Computed values

[transition-state theory on rev-vdW-DF2//r2SCAN+rVV10] α-cristobalite SiO2(101) slab terminated with Cl at an areal density of 4.9 nm⁻², etch step (*O)2SiCl2 + HF(g) → (*O)SiCl2F + *OH (HF breaking the Si-O back bond; once the site has reacted with 1 HCl), supercell cross-section 1.63 nm² (remark: r2SCAN+rVV10 missed its lab check on barriers): log10 of the elementary-step rate per free surface site in s⁻¹ from the gas at p = 1 Torr and T = 25 °C = -15.5, log10 of the elementary-step rate per free surface site in s⁻¹ from the gas at p = 1 Torr and T = 250 °C = -8.0, log10 of the elementary-step rate per free surface site in s⁻¹ from the gas at p = 1 Torr and T = 600 °C = -3.9, log10 of the forward rate constant (s⁻¹) at 25 °C, starting from the adsorbed reactant = -8.9, log10 of the forward rate constant (s⁻¹) at 250 °C, starting from the adsorbed reactant = -0.3